CaO3 (calcium oxide) (Aea2, orthorhombic), (001) plane strained biaxially by +0.5% | PBEsol (remark: without LO-TO splitting) | top optical phonon 924 cm-1
Zr2NiIn (P4/mmm) | optB86b-vdW | mean Fermi velocity 2.920 10⁵ m/s
MoNb4CN4 (P3m1, trigonal) | MACE-MPA-0 (machine-learned potential) | bulk modulus 364 GPa
MoP (P63/mmc) | LDA | density of states within about 0.2 eV of the Fermi level 0.419 states/eV per atom | mean Fermi velocity 6.039 10⁵ m/s | energy relative to the WC type structure 57.51 meV/atom
SrCuBiF (strontium copper bismuth fluoride) (P4/nmm, tetragonal) | PET-MAD-S 1.6 (machine-learned potential) (remark: without LO-TO splitting) | top optical phonon 301 cm-1
lithium platinate (C2/m, monoclinic), P = 10 GPa | PBEsol | lowest optical phonon at the zone centre (negative if imaginary) 159.4 cm⁻¹ | mean electronic relative permittivity 5.507 | long-wavelength refractive index (mean over directions) 2.347
Zn2GaAl intermetallic (C2/m, monoclinic), P = 16 GPa | HSE06 | volume 13.8 Å³/atom
MgF2 (Pbcn) | r2SCANh | calculated smallest direct gap 9.393 eV; vs measured: MgF2 (P42/mnm): band gap 12.0 eV
La2TeS (R3m, rhombohedral) | PET-MAD-S 1.6 (machine-learned potential) | volume 29.7 Å³/atom
HfNbC2 (hafnium niobium carbide) (Pmmn, orthorhombic) | r2SCAN+SOC | density of states within about 0.2 eV of the Fermi level 0.292 states/eV per atom
Hf3S2Se3Te (P3m1, trigonal), (0001) plane strained biaxially by -1.6% | r2SCAN+D3(BJ) (remark: without LO-TO splitting) | top optical phonon 314 cm-1
B7P2Bi3Sb2 (R3m, rhombohedral) | HSE06 | energy of formation 0.46 eV/atom